Simulation summary

- diffusion of the interstitial Al along the (11-21) twin boundary in WC-type TaN: RPBE (remark: not checked against measurements; some host atoms leave their sites in the lowest form; may depend on the cell's width) migration energy along [11̄00] 2.56 eV, excess migration barrier over bulk for the easiest direction 0.30 eV, migration barrier in the easiest direction minus the bulk's, plus the segregation energy -5.61 eV
- CZr [Fm3̄m, No. 225], vacancy-mediated platinum diffusion, replacing carbon, with a carbon-site vacancy as its partner: PBEsol on r²SCAN geometries (remark: not checked against measurements; activation energies built on it missed their lab check) activation energy for migration in three dimensions 3.33 eV, maximum saddle-point energy of the dopant-moving jumps, with the lowest dopant–vacancy pair as zero 1.82 eV